First-principles data

| formula | system | functional | remark | result |
|---|---|---|---|---|
| the aqueous equilibrium [TaO(OH)4(H2O)]⁻ + C2H5NO2 ⇌ [TaO(C2H4NO2)(OH)3]⁻ + 2 H2O | ligand, in any protonation state: acetohydroxamate | ωB97M-V/SMD//B3LYP-D4 with 12 explicit outer waters | not checked against measurements, and ωB97M-V/SMD's mean absolute error on binding constants is 2.5 log units | log_10 K (25 °C) 6.1; standard Gibbs free energy of reaction at 25 °C -35.0 kJ/mol |
| aqueous speciation reaction [MoO(OH)₃(H₂O)] + C₄H₆O₆ = [MoO(C₄H₄O₆)(OH)(H₂O)₂] + H₂O | ligand, in any protonation state: L-tartrate | PBE0-D3(BJ)/SMD//B3LYP-D4 with 12 explicit outer waters | not checked against measurements, and ωB97M-V/SMD's mean absolute error on binding constants is 2.5 log units | log_10 K (25 °C) 4.6 |
| aqueous-phase association [Sb(H₃SiO₄)(OH)₂] + H₄SiO₄ ⇌ [Sb(H₃SiO₄)₂(OH)(H₂O)] | ligand, in any protonation state: silicate | r2SCAN-D4/SMD//B3LYP-D4 with 12 explicit outer waters | not checked against measurements, and ωB97M-V/SMD's mean absolute error on binding constants is 2.5 log units | log_10 K (25 °C) -0.9 |
| reaction [AsO₂(C₂H₃O₂)(OH)]⁻(aq) + C₂H₄O₂(aq) ⇌ [AsO(C₂H₃O₂)₂(OH)₂]⁻(aq) | ligand, in any protonation state: acetate | LC-ωPBE-D3(BJ)/SMD//B3LYP-D4 with no outer waters | not checked against measurements, and ωB97M-V/SMD's mean absolute error on binding constants is 9.3 log units | log_10 K (25 °C) -4.1 |
| reaction [WO₃(OH)]⁻(aq) + C₃H₆O₃(aq) ⇌ [WO₂(C₃H₄O₃)(OH)(H₂O)]⁻(aq) | ligand, in any protonation state: L-lactate | DLPNO-CCSD(T)/CBS//B3LYP-D4 plus ωB97M-V/SMD solvation with no outer waters | not checked against measurements, and ωB97M-V/SMD's mean absolute error on binding constants is 9.3 log units | log_10 K (25 °C) 4.6 |
| aqueous speciation reaction [Mo(OH)₄(H₂O)₂] + C₂H₄O₂ = [Mo(C₂H₃O₂)(OH)₃(H₂O)₂] + H₂O | ligand, in any protonation state: acetate | r2SCAN-D4/SMD//B3LYP-D4 with 12 explicit outer waters | not checked against measurements, and ωB97M-V/SMD's mean absolute error on binding constants is 2.5 log units | log_10 K (25 °C) 1.7 |
| reaction [As(C₃H₂O₄)(OH)₄]⁻(aq) + C₃H₄O₄(aq) ⇌ [As(C₃H₃O₄)₂(OH)₄]⁻(aq) | ligand, in any protonation state: malonate | LC-ωPBE-D3(BJ)/SMD//B3LYP-D4 with no outer waters | not checked against measurements, and ωB97M-V/SMD's mean absolute error on binding constants is 9.3 log units | log_10 K (25 °C) -4.2 |
| exchange reaction H₄SiO₄ + [TaO(H₃SiO₄)(OH)₃(H₂O)]⁻ ⇌ H₂O + [Ta(H₃SiO₄)₂(OH)₄]⁻ in aq. solution | ligand, in any protonation state: silicate | r2SCAN-D4/SMD//B3LYP-D4 with 12 explicit outer waters | not checked against measurements, and ωB97M-V/SMD's mean absolute error on binding constants is 2.5 log units | log_10 K (25 °C) 4.2 |
| aqueous speciation reaction [TeO(OH)₂(H₂O)] + C₂H₅NO₂ = [TeO(C₂H₅NO₂)(OH)₂] + H₂O | ligand, in any protonation state: glycinate | PBE0-D3(BJ)/SMD//B3LYP-D4 with no outer waters | not checked against measurements, and ωB97M-V/SMD's mean absolute error on binding constants is 9.3 log units | log_10 K (25 °C) 2.8 |
| the aqueous equilibrium [SiO2(OH)2]²⁻ + C7H6O3 ⇌ [SiO(C7H4O3)(OH)2]²⁻ + H2O | ligand, in any protonation state: salicylate | ωB97M-V/C-PCM//B3LYP-D4 with no outer waters | not checked against measurements, and ωB97M-V/SMD's mean absolute error on binding constants is 9.3 log units | log_10 K (25 °C) 16.5 |
| the aqueous equilibrium [RuO(OH)4] + H3PO4 ⇌ [RuO2(H2PO4)(OH)(H2O)] + H2O | ligand, in any protonation state: phosphate | ωB97M-V/C-PCM//B3LYP-D4 with no outer waters | not checked against measurements, and ωB97M-V/SMD's mean absolute error on binding constants is 9.3 log units; a closed shell was kept, though an open one is lower | log_10 K (25 °C) -3.3 |
| the aqueous equilibrium [Ru(OH)4(H2O)2] + C2H2O4 ⇌ [RuO(C2O4)(H2O)3] + 2 H2O | ligand, in any protonation state: oxalate | ωB97M-V/SMD//B3LYP-D4 with 12 explicit outer waters | not checked against measurements, and ωB97M-V/SMD's mean absolute error on binding constants is 2.5 log units | log_10 K (25 °C) 8.3; standard Gibbs free energy of reaction at 25 °C -47.2 kJ/mol |
| the aqueous equilibrium [Mo(OH)4(H2O)2] + H3PO4 ⇌ [MoO(HPO4)(H2O)4] + H2O | ligand, in any protonation state: phosphate | ωB97M-V/SMD//B3LYP-D4 with no outer waters | not checked against measurements, and ωB97M-V/SMD's mean absolute error on binding constants is 9.3 log units | log_10 K (25 °C) 9.2; standard Gibbs free energy of reaction at 25 °C -52.4 kJ/mol |
| complexation of aqueous TaO(OH)₃(H₂O)₂ by C₆H₆O₃ to form Ta(C₆H₅O₃)(OH)₄ plus 2 H₂O | ligand, in any protonation state: maltolate | ωB97M-V/SMD//B3LYP-D4 with 12 explicit outer waters | not checked against measurements, and ωB97M-V/SMD's mean absolute error on binding constants is 2.5 log units | log_10 K (25 °C) 6.7; standard Gibbs free energy of reaction at 25 °C -38.1 kJ/mol |
| aqueous speciation reaction [Ru(OH)₄(H₂O)₂] + C₂H₄O₂ = [Ru(C₂H₃O₂)(OH)₃(H₂O)₂] + H₂O | ligand, in any protonation state: acetate | PBE0-D3(BJ)/SMD//B3LYP-D4 with no outer waters | not checked against measurements, and ωB97M-V/SMD's mean absolute error on binding constants is 9.3 log units | log_10 K (25 °C) 5.1 |
| reaction [Zr(OH)₂(H₂O)₆]²⁺ + C₂H₄O₂ ⇌ [Zr(C₂H₃O₂)(OH)(H₂O)₅]²⁺ + 2 H₂O in aqueous solution | ligand, in any protonation state: acetate | ωB97M-V/C-PCM//B3LYP-D4 with no outer waters | not checked against measurements, and ωB97M-V/SMD's mean absolute error on binding constants is 9.3 log units | log_10 K (25 °C) 4.7 |
| the aqueous equilibrium [Mo(OH)4(H2O)2] + C6H8O7 ⇌ [Mo(C6H6O7)(OH)2(H2O)] + 3 H2O | ligand, in any protonation state: citrate | ωB97M-V/SMD//B3LYP-D4 with no outer waters | not checked against measurements, and ωB97M-V/SMD's mean absolute error on binding constants is 9.3 log units | log_10 K (25 °C) 12.0; standard Gibbs free energy of reaction at 25 °C -68.6 kJ/mol |
| the aqueous equilibrium [B(H2PO4)(OH)2] + H3PO4 ⇌ [B(H2PO4)2(OH)(H2O)] | ligand, in any protonation state: phosphate | ωB97M-V/SMD//B3LYP-D4 with no outer waters | not checked against measurements, and ωB97M-V/SMD's mean absolute error on binding constants is 9.3 log units | log_10 K (25 °C) -1.6; standard Gibbs free energy of reaction at 25 °C 9.4 kJ/mol |
| aqueous-phase association [MoO(OH)₃(H₂O)] + H₃PO₄ ⇌ [MoO(H₂PO₄)(OH)₂(H₂O)₂] | ligand, in any protonation state: phosphate | r2SCAN-D4/SMD//B3LYP-D4 with no outer waters | not checked against measurements, and ωB97M-V/SMD's mean absolute error on binding constants is 9.3 log units | log_10 K (25 °C) 5.1 |
| [Sn(OH)₆]2- + C₆H₈O₇ = [Sn(C₆H₅O₇)(OH)₃]2- + 3 H₂O (aqueous) | ligand, in any protonation state: citrate | r2SCAN-D4/SMD//B3LYP-D4 with no outer waters | not checked against measurements, and ωB97M-V/SMD's mean absolute error on binding constants is 9.3 log units | log_10 K (25 °C) 25.8 |
| ligand exchange between [MoO₄]²⁻ and H₃PO₄ in water (yielding [MoO₃(HPO₄)]²⁻ + H₂O) | ligand, in any protonation state: phosphate | ωB97M-V/SMD//B3LYP-D4 with 12 explicit outer waters | not checked against measurements, and ωB97M-V/SMD's mean absolute error on binding constants is 2.5 log units | log_10 K (25 °C) 3.4; standard Gibbs free energy of reaction at 25 °C -19.6 kJ/mol |
| the aqueous equilibrium [NbO(OH)3(H2O)2] + C2H4O2 ⇌ [NbO(C2H3O2)(OH)2(H2O)2] + H2O | ligand, in any protonation state: acetate | ωB97M-V/SMD//B3LYP-D4 with no outer waters | not checked against measurements, and ωB97M-V/SMD's mean absolute error on binding constants is 9.3 log units | log_10 K (25 °C) 2.0; standard Gibbs free energy of reaction at 25 °C -11.6 kJ/mol |
| H⁺-consuming complexation of aqueous [Ru(OH)₄(H₂O)₂] by HSO₄⁻ yielding [RuO(SO₄)(H₂O)₄] and H₂O | ligand, in any protonation state: sulfate | PBE0-D3(BJ)/SMD//B3LYP-D4 with 12 explicit outer waters | not checked against measurements, and ωB97M-V/SMD's mean absolute error on binding constants is 2.5 log units | log_10 K (25 °C) 2.6 |
| aqueous-phase association [Ge(OH)₄] + C₇H₆O₃ ⇌ [Ge(C₇H₅O₃)(OH)₃(H₂O)] | ligand, in any protonation state: salicylate | PBE0-D3(BJ)/SMD//B3LYP-D4 with 12 explicit outer waters | not checked against measurements, and ωB97M-V/SMD's mean absolute error on binding constants is 2.5 log units | log_10 K (25 °C) -3.7 |
| the aqueous equilibrium [TaO(OH)4(H2O)]⁻ + C2H6O2 ⇌ [Ta(C2H4O2)(OH)4]⁻ + 2 H2O | ligand, in any protonation state: ethylene glycol | LC-ωPBE-D3(BJ)/SMD//B3LYP-D4 with no outer waters | not checked against measurements, and ωB97M-V/SMD's mean absolute error on binding constants is 9.3 log units | log_10 K (25 °C) 5.2 |
| the aqueous equilibrium [WO3(OH)]⁻ + C6H6O ⇌ [WO2(C6H5O)(OH)2]⁻ | ligand, in any protonation state: phenolate | LC-ωPBE-D3(BJ)/SMD//B3LYP-D4 with no outer waters | not checked against measurements, and ωB97M-V/SMD's mean absolute error on binding constants is 9.3 log units | log_10 K (25 °C) -3.8 |
| complexation of aqueous TaO(OH)₃(H₂O)₂ by C₆H₉NO₆ to form Ta(C₆H₆NO₆)(OH)₂(H₂O) plus 3 H₂O | ligand, in any protonation state: nitrilotriacetate | r2SCAN-D4/SMD//B3LYP-D4 with no outer waters | not checked against measurements, and ωB97M-V/SMD's mean absolute error on binding constants is 9.3 log units | log_10 K (25 °C) 15.2 |
| aqueous speciation reaction [Pt(OH)₄(H₂O)₂] + C₅H₈O₂ = [Pt(C₅H₇O₂)(OH)₃(H₂O)₂] + H₂O | ligand, in any protonation state: acetylacetonate | ωB97M-V/SMD//B3LYP-D4 with no outer waters | not checked against measurements, and ωB97M-V/SMD's mean absolute error on binding constants is 9.3 log units | log_10 K (25 °C) 8.4; standard Gibbs free energy of reaction at 25 °C -48.1 kJ/mol |
| aqueous-phase association [B(C₂H₃O₂)(OH)₂] + C₂H₄O₂ ⇌ [B(C₂H₃O₂)₂(OH)(H₂O)] | ligand, in any protonation state: acetate | r2SCAN-D4/SMD//B3LYP-D4 with 12 explicit outer waters | not checked against measurements, and ωB97M-V/SMD's mean absolute error on binding constants is 2.5 log units | log_10 K (25 °C) 0.4 |
| ligand exchange between [MoO₃(C₃H₂O₄)(H₂O)]²⁻ and C₃H₄O₄ in water (yielding [MoO₂(C₃H₂O₄)(C₃H₃O₄)(OH)]²⁻ + H₂O) | ligand, in any protonation state: malonate | ωB97M-V/SMD//B3LYP-D4 with 12 explicit outer waters | not checked against measurements, and ωB97M-V/SMD's mean absolute error on binding constants is 2.5 log units | log_10 K (25 °C) -2.2; standard Gibbs free energy of reaction at 25 °C 12.3 kJ/mol |
| aqueous-phase association [Ge(OH)₄] + C₆H₆O₃ ⇌ [Ge(C₆H₅O₃)(OH)₃(H₂O)] | ligand, in any protonation state: maltolate | ωB97M-V/C-PCM//B3LYP-D4 with no outer waters | not checked against measurements, and ωB97M-V/SMD's mean absolute error on binding constants is 9.3 log units | log_10 K (25 °C) -0.8 |
| solution-phase reaction [Ge(OH)₅]⁻ + C₂H₅NO₂ ⇌ [Ge(C₂H₃NO₂)(OH)₃]⁻ + 2 H₂O in water | ligand, in any protonation state: acetohydroxamate | ωB97M-V/C-PCM//B3LYP-D4 with no outer waters | not checked against measurements, and ωB97M-V/SMD's mean absolute error on binding constants is 9.3 log units | log_10 K (25 °C) 6.8 |